In2Ga2SSe3, sheet / HSE (remark: doubtful) / E<sub>vac</sub> − E<sub>VBM</sub> 6.64 eV
LiCuBr2, sheet, +0.5% uniaxial strain in its plane, at right angles to a shortest lattice vector / DFT-LDA (remark: doubtful: the reference from which the result counts may be unsound) / E<sub>vac</sub> − E<sub>VBM</sub> 5.67 eV
SnSe, atomically thin sheet / HSE06@PBE / E<sub>vac</sub> − E<sub>VBM</sub> 4.57 eV
BiSbSe3, sheet, -2% biaxial strain in its plane / r²SCAN (remark: doubtful) / E<sub>vac</sub> − E<sub>VBM</sub> 5.66 eV
PbS, atomically thin sheet / GGA-PBEsol / E<sub>vac</sub> − E<sub>VBM</sub> 4.46 eV
GaTe, atomically thin sheet, +1% in-plane uniaxial strain perpendicular to the shortest lattice vector / GGA-PBEsol / E<sub>vac</sub> − E<sub>VBM</sub> 5.34 eV
Zn<sub>2</sub>PBr, atomically thin sheet / GGA-PBEsol (remark: doubtful) / E<sub>vac</sub> − E<sub>VBM</sub> 4.35 eV
MnCl<sub>2</sub>, atomically thin sheet / r²SCAN (remark: not the ground state) / E<sub>vac</sub> − E<sub>VBM</sub> 6.88 eV
WSSe, atomically thin sheet / LAK (remark: doubtful) / E<sub>vac</sub> − E<sub>VBM</sub> 6.01 eV
Sb2Se3, sheet, on the lattice of Sb2S3 / GGA-PBEsol / E<sub>vac</sub> − E<sub>VBM</sub> 4.94 eV
HfZrS<sub>2</sub>Se<sub>2</sub>, atomically thin sheet, in-plane strain: +1%, biaxial / optB88-vdW (remark: doubtful) / E<sub>vac</sub> − E<sub>VBM</sub> 6.19 eV
NbWReS6, sheet, +1.2% biaxial strain in its plane / GGA-PBE / E<sub>vac</sub> − E<sub>VBM</sub> 5.65 eV
Sn<sub>3</sub>PtS<sub>8</sub>, atomically thin sheet / r²SCAN / E<sub>vac</sub> − E<sub>VBM</sub> 6.80 eV
MoTe<sub>2</sub>, atomically thin sheet, in-plane strain: +3%, biaxial / HSE / E<sub>vac</sub> − E<sub>VBM</sub> 5.38 eV
WS<sub>2</sub>, atomically thin sheet, in-plane strain: +2%, biaxial / r²SCAN / E<sub>vac</sub> − E<sub>VBM</sub> 5.76 eV
BiInSe3, sheet / GGA-PBE (remark: doubtful: the k-points may have missed a band edge, or a crossing of bands) / E<sub>vac</sub> − E<sub>VBM</sub> 5.93 eV